Ba4As2Te (P-4, tetragonal) by r²SCAN+rVV10 => formation energy from the elements -1.61 eV per atom
MgCu2Y2S5 (Cmcm, orthorhombic) by r2SCAN meta-GGA => formation energy from the elements -1.59 eV per atom
In5V3Sr (Ibca, orthorhombic) by r2SCAN meta-GGA => formation energy from the elements -0.21 eV per atom
TaGaCoS5 (P-3m1, trigonal) by r²SCAN+rVV10 => formation energy from the elements -0.83 eV per atom
Ti3FeS6 (P-31c, trigonal) by r2SCAN meta-GGA => formation energy from the elements -1.40 eV per atom
AuCr2SbO4 (P3) by r²SCAN+U+rVV10 => formation energy from the elements -1.76 eV per atom
Zn2V4O9 (P-1) by r²SCAN+U => formation energy from the elements -2.25 eV per atom
Ti2CuLa4O11 (Amm2, orthorhombic) by HSE06 hybrid DFT => formation energy from the elements -3.07 eV per atom
Ge2Sb4Se3 (R-3m, rhombohedral) by r²SCAN+rVV10 => formation energy from the elements -0.11 eV per atom
VCeF6 (C2/m, monoclinic) by r²SCAN+U => formation energy from the elements -3.76 eV per atom
Ca2Gd2O5 (P63/mmc) by r2SCAN meta-GGA => formation energy from the elements -3.36 eV per atom
Rb3AgO4NF (P-6, hexagonal) by r2SCAN meta-GGA => formation energy from the elements -1.27 eV per atom
Ti3GaO6 (Pm, monoclinic) by r²SCAN+U => formation energy from the elements -2.93 eV per atom
Ir24Ho8B5 (R-3m, rhombohedral) by r2SCAN meta-GGA => formation energy from the elements -0.74 eV per atom
Zr2SiO6 (C2, monoclinic) by r2SCAN meta-GGA => formation energy from the elements -3.49 eV per atom
PdSi3 (P21/m, monoclinic) by r2SCAN meta-GGA => formation energy from the elements -0.20 eV per atom
Ta2FeTe6 (C2/m, monoclinic) by r²SCAN+rVV10 => formation energy from the elements -0.27 eV per atom
Ru2ZrO5 (Pmn21, orthorhombic) by r2SCAN meta-GGA => formation energy from the elements -1.97 eV per atom
CoPt2IrTe6 (P2/m) by r²SCAN+rVV10 => formation energy from the elements -0.34 eV per atom
Ni2Ir2S5 (C2/c) by r²SCAN+rVV10 => formation energy from the elements -0.36 eV per atom
Li2MgTi3Sb2Te3 (P63mc) by r2SCAN meta-GGA => formation energy from the elements -0.79 eV per atom
In2Hf2Se12P2 (C2/m, monoclinic) by r²SCAN+rVV10 => formation energy from the elements -0.71 eV per atom
CrGa3Te6 (P-1, triclinic) by r²SCAN+rVV10 => formation energy from the elements -0.34 eV per atom
InAgHf (F-43m, cubic) by r2SCAN meta-GGA => formation energy from the elements -0.03 eV per atom
Sn2Ge (C2/m, monoclinic) by r2SCAN meta-GGA => formation energy from the elements 0.03 eV per atom
Mn4GeSi3 (R3) by r2SCAN meta-GGA => formation energy from the elements -0.24 eV per atom
InAg3GeO5 (Pna21, orthorhombic) by r2SCAN meta-GGA => formation energy from the elements -0.99 eV per atom
Mg2Y2O5 (P-3m1, trigonal) by r2SCAN meta-GGA => formation energy from the elements -3.38 eV per atom
NiTeSe5 (P1) by r²SCAN+rVV10 => formation energy from the elements -0.07 eV per atom
Be4MgCaP4 (P-3m1, trigonal) by r2SCAN meta-GGA => formation energy from the elements -0.71 eV per atom
TaInS4 (P1, triclinic) by r²SCAN+rVV10 => formation energy from the elements -0.90 eV per atom
Au3YO6 (R-3m, rhombohedral) by r2SCAN meta-GGA => formation energy from the elements -1.01 eV per atom